monoclinic VTaTe4Se4 in P2; PBEsol (remark: doubtful: it includes the strain energy of another functional's geometry); formation energy: -0.35 eV per atom
AgPb in Pm-3m, (110) surface, 10.4 Å film; PBE; mean distance to the nearest neighbour: 3.098 Å; distance between the film's outermost nuclei: 7.890 Å; shortest distance between two atoms: 3.086 Å
cubic germanium (Ge) in Ia-3, (110) surface plane, film thickness: 7.3 Å, termination: H; PBE; calculated smallest direct gap: 0.632 eV
orthorhombic NbTi2ZrHfN5 in Imm2; PBEsol; formation energy: -1.79 eV per atom
trigonal PtCs2C2 in P-3m1, neutral V_Cs, supercell size: 30 atoms; r²SCAN; net spin moment of the cell: 0.999 μB; largest spin moment on one atom: 0.111 μB
orthorhombic lanthanum tantalate, (010) surface plane, 22.0 Å thick film; PBEsol; mean distance to the nearest neighbour: 2.020 Å; distance between the film's outermost nuclei: 20.32 Å; shortest distance between two atoms: 1.874 Å
tetragonal barium tungstate (BaWO4) in I41/amd; r²SCAN; lattice constant a: 8.031 Å; lattice constant c: 7.192 Å; density: 5.515 g/cm³; mean distance to the nearest neighbour: 1.941 Å; shortest distance between two atoms: 1.790 Å [experiment: BaWO4 (tetragonal, I41/a): density 6.4 g/cm³]
InBAsP in I212121; PBEsol+D3 (remark: doubtful: it includes the strain energy of another functional's geometry); energy of mixing from InBAs2 and InBP2 in the P-4m2 structure: -0.505 meV/atom
trigonal In6As3SbP2 in P31m, (10-10) surface plane, 19.3 Å thick film; r²SCAN; electron affinity: 4.21 eV
monoclinic HfGeSi4N8 in Pm; HSE06@PBE; calculated band gap: 4.29 eV
Nb2CAs MAX phase, P_As, substituted fraction x = 1/8; r²SCAN; lattice constant a: 3.339 Å; lattice constant c: 11.83 Å; mean distance from the doped site to its 6 nearest neighbours: 2.619 Å; change in volume per atom: -0.622 %
Pt2SiGe in Pmc21; PET-OMat-S (machine-learned potential) (remark: without LO-TO splitting); highest zone-center phonon frequency: 370 cm⁻¹